DFT results

We ran PET-OMat-S (machine-learned potential) on SeTe3Zn4 (#160) and found that its bulk modulus K is 44 GPa.
When CMo2Si2 (#194) is calculated with PET-OMAD-S (machine-learned potential), the bulk modulus K is 179 GPa.
We ran PET-MAD-S 1.6 (machine-learned potential) on Al2As5BGaIn (#8) and found that its bulk modulus K is 71 GPa.
When C3Hf2Ti (#139) is calculated with PBEsol, the bulk modulus K is 249 GPa.
We ran PBEsol on As2BaTl2 (#166) and found that its bulk modulus K is 40 GPa.
We ran SevenNet-l3i5 (machine-learned potential) on CuRhScSi2 (#119) and found that its bulk modulus K is 146 GPa.
When AgCl6Cs2Ir (#164) is calculated with PBEsol, the bulk modulus K is 10 GPa.
We ran PET-OMat-S (machine-learned potential) on CaGe2PdRh (#119) and found that its bulk modulus K is 89 GPa.
We ran PET-OMAD-S (machine-learned potential) on InB5Sb6 (P3m1) and found that its bulk modulus K is 70 GPa.
We ran HSE06 on BaCl3ISr (#160) and found that its bulk modulus K is 20 GPa.
We ran PBEsol on CdSn4Te5 (#79) and found that its bulk modulus K is 48 GPa.
We ran PET-OMAD-S (machine-learned potential) on BeCd3Se2Te2 (#35) and found that its bulk modulus K is 49 GPa.
When BaNa2O4Sn (#121) is calculated with MACE-MPA-0+D3(BJ) (machine-learned potential), the bulk modulus K is 61 GPa.
When TaVCo2Sb2 (P-4m2) is calculated with MACE-MPA-0 (machine-learned potential), the bulk modulus K is 163 GPa.
When CdMg4S5 (#119) is calculated with PBEsol, the bulk modulus K is 58 GPa.
We ran HSE06 on Au2ScSn (#123) and found that its bulk modulus K is 105 GPa.
When GeHfSi3Ti (#5) is calculated with PBEsol, the bulk modulus K is 142 GPa.
We ran r2SCAN+D3(BJ) on PtSSnTe3 (#156) and found that its bulk modulus K is 40 GPa.
We ran PBEsol on Ti6GaSb (Pm-3) and found that its bulk modulus K is 127 GPa.
We ran PET-OMat-S (machine-learned potential) on CaGaSc (#194) and found that its bulk modulus K is 45 GPa.
We ran PBEsol on H4K3Pd2Rb (#38) and found that its bulk modulus K is 18 GPa.
When AuAg2Sn (I-4m2) is calculated with PET-OMat-S (machine-learned potential), the bulk modulus K is 77 GPa.
When Mo2NbSi2 (#127) is calculated with PBEsol, the bulk modulus K is 226 GPa.
We ran PBEsol on Cu2TaTi (#10) and found that its bulk modulus K is 150 GPa.